{"formula": "Si hopping along Si⁰-Si²⁺-O at a Si(001)/SiO2 interface, model A (entry 38: Si-Si 2.34 Å, Si-O-Si 143°)", "xc": "HSE06", "formation energy E_f relative to the atom in bulk crystalline Si [eV]": 4.20, "site energy difference (final site minus initial site) [eV]": 1.07, "diffusion barrier [eV]": 1.24}
{"formula": "Ge migration along O–Si⁴⁺–CH₂ (CH₂ in place of O) in amorphous SiO₂ (model E, around 31, Si–O–Si bond angles of 120° and 120°)", "xc": "PET-MAD (a learned potential)", "formation energy E_f relative to the atom in bulk crystalline Si [eV]": 3.22, "diffusion barrier [eV]": 1.26}
{"formula": "B migration along Si²⁺–O–Ge (Ge replacing Si⁴⁺) at the Si(001)/SiO₂ interface under -5.0% strain (model B, across 28, ∠Si–O–Si = 158°)", "xc": "PET-MAD (a learned potential)", "formation energy E_f relative to the atom in bulk crystalline Si [eV]": 1.83, "site energy difference (final site minus initial site) [eV]": -1.14}
{"formula": "O hopping along Si⁰-Si²⁺-O at a thick Si(001)/SiO2 interface, model D (entry 16: Si-Si 2.31 Å, Si-O-Si 132°)", "xc": "HSE06 (CP2K, on relaxed structures)", "formation energy E_f relative to the atom in bulk crystalline Si [eV]": -0.576, "site energy difference (final site minus initial site) [eV]": 5.25}
{"formula": "gallium jump along Si(IV)-O-Si(IV) in amorphous SiO₂ with a single O vacancy (across bridge 47, Si-O-Si bond angle of 167°)", "xc": "HSE06", "formation energy E_f relative to the atom in bulk crystalline Si [eV]": 2.67, "site energy difference (final site minus initial site) [eV]": -0.136, "diffusion barrier [eV]": 0.0191}
{"formula": "Te hopping along O-Si⁴⁺-O in amorphous SiO2, model C (around 38: Si-O-Si 127° and 138°)", "xc": "r²SCAN (VASP, on a learned potential's structure)", "formation energy E_f relative to the atom in bulk crystalline Si [eV]": 1.67, "site energy difference (final site minus initial site) [eV]": -1.31}
{"formula": "Sn hopping along Ge(for Si⁴⁺)-O-Sn(for Si⁴⁺) in amorphous SiO2, model A (across 18: Si-O-Si 132°)", "xc": "PET-MAD (a learned potential)", "formation energy E_f relative to the atom in bulk crystalline Si [eV]": 0.398, "site energy difference (final site minus initial site) [eV]": -0.828}
{"formula": "K migrating along O-Si⁴⁺-O in a-SiO₂ (model D, around site 12, Si-O-Si angles 115° and 124°)", "xc": "PET-MAD (a learned potential)", "formation energy E_f relative to the atom in bulk crystalline Si [eV]": -7.90, "site energy difference (final site minus initial site) [eV]": 2.80}
{"formula": "germanium jump along O–Si(IV)–S, with sulfur replacing oxygen, at the interface between Si(110) and SiO₂ (site 12 of model D, Si–O–Si angles of 128° and 127°)", "xc": "PET-MAD (a learned potential)", "formation energy E_f relative to the atom in bulk crystalline Si [eV]": 3.70, "site energy difference (final site minus initial site) [eV]": -0.274}
{"formula": "Al migration along O-Si⁴⁺-O at the Si(001)/SiO₂ interface (model B, around site 3, Si-O-Si angles 123° and 134°)", "xc": "PET-MAD (a learned potential)", "formation energy E_f relative to the atom in bulk crystalline Si [eV]": 1.03, "site energy difference (final site minus initial site) [eV]": -1.14}
{"formula": "phosphorus jump along the 152° Si²⁺–O–Si³⁺ linkage (no. 24) in SiO₂/Si(001) interface model B", "xc": "r²SCAN (CP2K, relaxed)", "formation energy E_f relative to the atom in bulk crystalline Si [eV]": 2.86, "site energy difference (final site minus initial site) [eV]": 0.165, "diffusion barrier [eV]": 0.804}
{"formula": "Sb hopping along O-Si⁴⁺-O in amorphous SiO2, model C (around 60: Si-O-Si 131° and 129°)", "xc": "HSE06", "formation energy E_f relative to the atom in bulk crystalline Si [eV]": 3.60, "site energy difference (final site minus initial site) [eV]": 0.467, "diffusion barrier [eV]": 1.87}
{"formula": "Si hopping along Si⁰-Pt(for Si³⁺)-O at a Si(110)/SiO2 interface, model G (entry 7: Si-Si 2.42 Å, Si-O-Si 128°) at +4.0% strain", "xc": "PET-MAD (a learned potential)", "formation energy E_f relative to the atom in bulk crystalline Si [eV]": -5.03, "site energy difference (final site minus initial site) [eV]": -0.845}
{"formula": "S hopping along Si¹⁺-O-Si⁴⁺ at a Si(110)/SiO2 interface, model C (across 10: Si-O-Si 135°)", "xc": "HSE06 (VASP, on relaxed structures)", "formation energy E_f relative to the atom in bulk crystalline Si [eV]": 0.908, "diffusion barrier [eV]": 0.875}
{"formula": "Si diffusion hop via O-Ge-O, with Ge on the Si⁴⁺ site, in SiO₂/Si(110) interface model D (around site 28, ∠Si-O-Si = 158° and 135°)", "xc": "PET-MAD (a learned potential)", "formation energy E_f relative to the atom in bulk crystalline Si [eV]": 2.89, "site energy difference (final site minus initial site) [eV]": -0.734}
{"formula": "As migration along Ge–O–Si⁴⁺ (Ge substituting for Si²⁺) at the Si(111)/SiO₂ interface under -5.0% strain (model A, across bridge 32, Si–O–Si angle 148°)", "xc": "PET-MAD (a learned potential)", "formation energy E_f relative to the atom in bulk crystalline Si [eV]": 2.99, "site energy difference (final site minus initial site) [eV]": 0.787}
{"formula": "germanium jump along Si(IV)-O-Si(IV) in amorphous SiO₂ with a single O vacancy (across bridge 28, Si-O-Si bond angle of 136°)", "xc": "HSE06", "formation energy E_f relative to the atom in bulk crystalline Si [eV]": 4.63, "site energy difference (final site minus initial site) [eV]": 0.446, "diffusion barrier [eV]": 0.763}
{"formula": "Xe diffusion via the O–Si⁴⁺–O path around site 22 (∠Si–O–Si = 141° and 128°) in Si(111)/SiO₂ interface model A at a strain of -2.4%", "xc": "PET-MAD (a learned potential)", "formation energy E_f relative to the atom in bulk crystalline Si [eV]": -7.02, "site energy difference (final site minus initial site) [eV]": -0.0919}
{"formula": "C migration along the NH–Si⁴⁺–O pathway (NH in place of O) at the Si(001)/SiO₂ interface under -8.0% strain (model B, around site 12, Si–O–Si bond angles of 138° and 133°)", "xc": "PET-MAD (a learned potential)", "formation energy E_f relative to the atom in bulk crystalline Si [eV]": 3.48, "site energy difference (final site minus initial site) [eV]": 0.547}
{"formula": "Pb hopping along Si¹⁺-O-Pt(for Si⁴⁺) at a Si(110)/SiO2 interface, model D (across 16: Si-O-Si 140°)", "xc": "PET-MAD (a learned potential)", "formation energy E_f relative to the atom in bulk crystalline Si [eV]": -2.12, "site energy difference (final site minus initial site) [eV]": -0.796}
{"formula": "Pb hop along O–Sn_Si–O at Si(001)/SiO₂ (model A, site 8, Sn at the Si⁴⁺ position, θ(Si–O–Si) = 134°, 125°) at strain ε = +4.2%", "xc": "HSE06", "formation energy E_f relative to the atom in bulk crystalline Si [eV]": -0.256, "site energy difference (final site minus initial site) [eV]": 0.0703}
{"formula": "interfacial H diffusion step along O-Si⁴⁺-O in thick Si(001)/SiO₂ with interface roughness (model A, site 20, θ(Si-O-Si) = 136° and 123°, strain -1.5%)", "xc": "PET-MAD (a learned potential)", "formation energy E_f relative to the atom in bulk crystalline Si [eV]": 0.0263, "diffusion barrier [eV]": 0.484}
{"formula": "As jump across Si–O–Si bridge 33 (149°) of the model A Si(111)–SiO₂ interface at -8.0% strain, following Ge (in place of Si³⁺), CH₂ (in place of O) and Si⁴⁺ in that order", "xc": "PET-MAD (a learned potential)", "formation energy E_f relative to the atom in bulk crystalline Si [eV]": 2.62, "site energy difference (final site minus initial site) [eV]": 0.0221}
{"formula": "atom of boron moving across linkage 28 (Si²⁺-O-Si⁴⁺, bond angle of 158 degrees) at the -5.0%-strained model B interface between Si(001) and SiO₂", "xc": "PET-MAD (a learned potential)", "formation energy E_f relative to the atom in bulk crystalline Si [eV]": 1.61, "site energy difference (final site minus initial site) [eV]": -0.014}